First-principles data

Crystal & Symmetry & Theory & Remark & Energy of mixing from AlGaS2Se and AlGaS2Te in the Cm structure [meV/atom] \\
\hline
Al3Ga3S6Se2Te & #8 & WC & doubtful: it includes the strain energy of another functional's geometry & 1.861 \\